Calculated properties

* zinc-blende AlSb, Ag at an interstitial site: r²SCAN+rVV10 (remark: the guest may have taken a host atom's site; this charge state isn't settled) minimum Ag–Al interatomic distance in charge state -1 2.53 Å
* a-InGaZnO (In:Ga:Zn = 3:1:1), O atom (bonded to 1 In and 2 Ga at 1.84 to 2.13 Å), quenched structure 6, no defects: r2SCAN (remark: such values missed their lab check; a learned potential made the glass) ¹⁷O NMR quadrupolar coupling parameter C_Q 5.54 MHz, EFG asymmetry parameter η 0.25
* freestanding Hf0.5Zr0.5O2 membrane with (011) faces and 3 cation layers, derived from the antipolar orthorhombic Pbca polymorph, hkl relative to a 10.0 Å × 5.2 Å × 5.1 Å cell, alternating Hf and Zr cation planes, unpassivated: r²SCAN+rVV10 (remark: this method missed its lab check; the film left that phase as it relaxed, and what it became depends on the search) deviation of the cation interplanar spacing d_1,2 from its bulk value (planes indexed from the surface, averaged over the two film surfaces) -13.6 %
* V_O with added F near the a-SiO2/a-InGaZnO4 interface, 6.4 Å from interface 1 on the amorphous InGaZnO4 side: HSE06 (remark: one site in one model; a nearby site is lower; a lower state of another sort isn't counted; a lower structure may be missing; not checked against measurements) Eb (positive if bound) vs. interstitial F 5.1 Å into amorphous InGaZnO4, EF at the valence band maximum of amorphous InGaZnO4 2.18 eV, binding energy (positive if bound) relative to interstitial F 5.1 Å into the amorphous InGaZnO4, Fermi level at mid-gap of amorphous InGaZnO4 2.18 eV
* m-ZrO2, complex formed by the O vacancy and La incorporated on the Zr sublattice, charge +2, spin 1/2, on the O site with 3 Zr at a mean 2.09 Å, about C1 symmetry, nucleus: O with 3 Zr at 2.04 to 2.16 Å, 2.77 Å from the atom with the most spin: r²SCAN on HSE06 geometries ¹⁷O quadrupolar coupling constant CQ -1.02 MHz, integrated spin magnetization in the atom's Voronoi volume 0.053 electrons
* lone Cr adatom at a step of Al(100) whose edge runs along a close-packed row: transition-state theory on PBEsol with r²SCAN+rVV10's prefactor (remark: the same calculation in r2SCAN+rVV10 missed its lab check on barriers) terrace diffusion hop rate per path at 25 °C 3.3 s⁻¹, terrace diffusion hop rate per path at 100 °C 890 s⁻¹, terrace diffusion hop rate per path at 250 °C 530000 s⁻¹, terrace diffusion hop rate per path at 400 °C 1.9e+07 s⁻¹
* bare GaAs(110), C atom (bonded to 3 H and C; 2.9 Å above the adsorbate-free surface's top heavy atom; one of 2 alike) of intact adsorbed AlEt3, coverage 0.74 per nm²: PBEsol ΔSCF on r²SCAN+rVV10 geometries (remark: its lab check passed, but had no case like this; partly dissociated, with a bond stretched by over 18%) C 1s core ionization energy (relative to the vacuum level of the surface with no adsorbate, calibrated using one experimental peak) 289.51 eV
* C-type Y2O3, complex formed by the Y vacancy and N incorporated on the O sublattice, charge +4, C1 symmetry, local vibrational mode: the 4th highest of 6: r2SCAN (remark: its lab check passed, but had no case like this) harmonic frequency ω 767 cm-1, harmonic wavenumber after ¹⁴N → ¹⁵N isotopic substitution at the defect N atom 747 cm-1
* luzonite Ga0.75Al0.25As, N incorporated on the As sublattice, alloy with ordered site occupancies: DD-RSH-CAM only stable charge state 0.00 e
* single Sr interstitial in amorphous sp² BN, charge state 0, averaged over the lowest-energy site in each cell: r²SCAN+rVV10 on r²SCAN geometries (remark: not checked against measurements; the glass is a bond-switching model; charge or spin leaves the guest in some cells; the glass settled further in some cells) dissolution energy relative to bulk Sr -2.54 eV, E_sol (ref. free Sr atom) -4.52 eV
* rhombohedral LaAlO3, complex formed by N incorporated on the O sublattice and N incorporated on the O sublattice, charge +1, C1 symmetry, atom: one of the defect's two N, with 1 N, 2 Al and 4 La as neighbours: r2SCAN ωE (stiffest axis, all other atoms clamped) 779 cm-1, middle principal Einstein frequency of the atom with the rest of the lattice held fixed 574 cm-1, lowest principal Einstein frequency of the atom with the rest of the lattice held fixed 406 cm-1
* BN (F-43m), interstitial H, net spin 0 μB at charge +1 and 1 μB at charge 0: HISS + one-dimensional multiphonon theory with HSE06 coupling (remark: such values missed their lab check badly, and real capture can be far faster) direct NMP electron capture cross section, 300 K, charge state +1 1.7e-15 cm²
* trigonal Cu2Al3 (P-3m1), free-standing [0001] nanowire (d = 0.86 nm), periodic Al12Cu8 cell of 20 atoms, current parallel to the wire, at 300 K: r2SCAN (remark: not checked against measurements) ballistic conductance at E − EF = -0.2 eV 4.41 G₀, ballistic conductance at E − EF = -0.1 eV 4.28 G₀, ballistic conductance at E − EF = +0.1 eV 2.10 G₀, ballistic conductance at E − EF = +0.2 eV 2.35 G₀
* anatase TiO2, N incorporated on the O sublattice, spin-polarized, total moment 1 μB at charge state +2 and 0 μB at charge state +1, not the lowest-energy structure but a metastable one at charge state +2: r2SCAN (remark: one charge is never the lowest (negative U); this method missed its lab check) E(2+/+) - E_VBM 1.63 eV, E_CBM - E(2+/+) 0.89 eV
* amorphous In-Zn mixed oxide with a molar In-to-Zn ratio of 2:1, O atom (bonded to 3 In at 2.07 to 2.21 Å), quenched structure 6, no defects: r2SCAN (remark: such values missed their lab check; a learned potential made the glass) ¹⁷O NMR quadrupolar coupling parameter C_Q 5.04 MHz, EFG asymmetry parameter η 0.48
* gas-phase reaction of Pt(CH3)2(CO) with GeH4 giving the oxidative-addition product PtH(GeH3)(CH3)2(CO): ωB97X-D3(BJ) first reactant's Hirshfeld charge on platinum 0.26 e, length of the reacting Ge–H bond in the second reactant 1.53 Å, Ge–H Mayer bond order in the second reactant (reacting bond) 0.96, net atomic charge of Ge in the second reactant from Hirshfeld analysis 0.24 e
* amorphous Ga-Zn mixed oxide with a molar Ga-to-Zn ratio of 1:2, O atom (bonded to 1 Ga and 3 Zn; 3.49 Å from the defect) at an O vacancy with one H 2.6 Å away (charge -1; as H on metal; the missing O was bonded to 4 Zn; the metals nearest to the vacant site are Zn at 1.5 Å, Zn at 1.6 Å, Zn at 1.8 Å, Zn at 2.1 Å and Zn at 3.5 Å): HSE06 on r²SCAN geometries (remark: such values missed their lab check; a learned potential made the glass; metals trap two of the electrons, and in HSE06 such forms are almost never as stable as charge +1) ¹⁷O NMR quadrupolar coupling parameter C_Q -3.73 MHz
* α-quartz SiO2(0001) with 9.7 geminal silanols per nm², band of the O-H stretch of hydrogen-bonded OH bonded to Si (the lower in wavenumber of 2 such; 2 modes per cell) at the reacting site before the step O-H* + SiMe3(NMe2) → O-SiMe3* + HNMe2, 1.4 nm² cell: r²SCAN+rVV10 (remark: not checked against measurements) per-cell infrared absorption intensity for light polarized normal to the surface 12 km/mol
* cubic ZnTe (F-43m), tensile loading in the [100] direction, uniaxial stress state: PBEsol (remark: not checked against measurements; in r2SCAN an instability sets in before the peak) engineering tensile strain at peak stress 37.5 %
* oxidation of the Ge–Si bond in the SiGe cluster model Ge(OH)2F-SiH3 by HO2⁻ in water, 1 M etchant, 3 extra explicit solvent waters, competing path to the lowest found, oxidation in multiple steps: LC-ωPBE-D3(BJ)/SMD//B3LYP-D4 (remark: this method missed its lab check; rough, as a constrained structure stands in for a saddle; ωB97M-V's barriers for Ge and SiGe are far above those from measured etch rates) maximum Gibbs energy rise from the reactants or any minimum to a later transition state at 25 °C 105.0 kJ/mol
* o-HfO2 (Pca21), complex formed by H at an interstitial site and Ti incorporated on the Hf sublattice, charge +1, C1 symmetry, local vibrational mode: the highest of 3, mainly a stretch of O-H: r2SCAN KE(defect H)/KE(mode) 0.94, modal KE fraction (O neighbour, 0.98 Å from defect H) 0.06
* p(2×1)-O/W(110) (0.5 ML, threefold hollow), Mo atom (in F5Mo; bonded to 5 F, and to O of the surface) of reacted MoF6 (split into F5Mo (on O and W) and F (on W)), adsorption density 0.88 nm⁻²: r²SCAN ΔSCF on r²SCAN+rVV10 geometries (remark: its lab check passed, but had no case like this; its calibration, in a metal, may not carry over; other products may be lower; less sure for a transition metal in a compound) EB(Mo 3d5/2) (EF = 0, calibrated to one experimental line) 230.49 eV
* aqueous cleavage of the Sn-O bond of Sn(OH)3-OSn(OH)2CH3 (a cluster model of a tin-oxo resist) by F⁻, pathway with the entering group first bound to the metal, at 1 M etchant with 3 more explicit waters: r²SCAN-D4/SMD//B3LYP-D4 (remark: this method missed its lab check; includes the metal's uptake of water; the metal may hold too few waters; forms with a further bridge, which can be much lower, were left out) G_rel of the reactant complex (RC) at 25 °C, with the infinitely separated reactants set to zero -62.0 kJ/mol, ΔG of TS2 vs. separated reactants (Sn–O cleavage, 25 °C) -37.8 kJ/mol, ΔGPC relative to isolated reactants (T = 25 °C) -56.8 kJ/mol
* substitutionally In-doped MgZnO2 (Pmc21, 12.5% of Mg sites, 2.6×10²¹ cm⁻³), ordered alloy, periodically repeated neutral dopants, lattice constants fixed at the undoped r2SCAN values, no SOC: r2SCAN (remark: not checked against measurements) electron–dopant coupling strength (RMS matrix element × cell volume, Δk = 0.96 Å⁻¹, 1.88 eV from the CB edge) 140 eV Å³